Simulation summary

crystal, system, method, remark, density of electronic states g(E) within roughly 0.4 eV on either side of the Fermi level [states/eV per atom], spin polarisation near the Fermi level [%], net spin magnetisation per cell [μ_B], maximum local spin moment [μ_B]
Heusler GaMnCo2, "vanadium atom occupying a Co lattice site, 1 of 16 replaced", r²SCAN, doubtful, 0.804, -1.97, 32.79, 3.057